Crystal & Space group & System & Functional & Result \\
\hline
CrB-type vanadium monoboride & Cmcm & - & LAK & density of states N(E) averaged over approximately EF ± 0.2 eV 0.283 states/eV per atom; average vF 4.175 10⁵ m/s \\
Zr4TiC4 & I4/m & - & DFT-HSE06 & density of states N(E) averaged over approximately EF ± 0.2 eV 0.240 states/eV per atom \\
CoAg & P21/m & - & DFT-PBEsol & density of states N(E) averaged over approximately EF ± 0.2 eV 0.973 states/eV per atom; average vF 2.742 10⁵ m/s; DOS spin polarization near EF -68.08 %; largest local spin magnetic moment μ_spin 1.750 μ_B \\
W2B3 & Imm2 & +1% biaxial strain in the (100) plane & vdW-DF-C09 & density of states N(E) averaged over approximately EF ± 0.2 eV 0.271 states/eV per atom \\
HfVS3Te & P3m1 & -3% (0001) biaxial strain & rev-vdW-DF2 & density of states N(E) averaged over approximately EF ± 0.2 eV 0.386 states/eV per atom; DOS spin polarization near EF 9.27 %; largest local spin magnetic moment μ_spin 0.916 μ_B; strain energy per atom 17.24 meV atom⁻¹; mean in-plane stress σ∥ (positive = tensile) -4.339 GPa \\
Ti2NbCu6 & P6/mmm & under 4.5 GPa pressure & DFT-r2SCAN & density of states N(E) averaged over approximately EF ± 0.2 eV 0.493 states/eV per atom \\
La5Si4 & C2/m & - & DFT-PBEsol & density of states N(E) averaged over approximately EF ± 0.2 eV 0.875 states/eV per atom \\
MnFeCoNi & R3m & +4.5% biaxial (0001) strain at constant perpendicular cell length & DFT-PBEsol & density of states N(E) averaged over approximately EF ± 0.2 eV 1.458 states/eV per atom; average vF 2.342 10⁵ m/s; DOS spin polarization near EF -19.49 %; largest local spin magnetic moment μ_spin 2.463 μ_B; strain energy per atom 64.12 meV atom⁻¹; mean in-plane stress σ∥ (positive = tensile) 19.71 GPa \\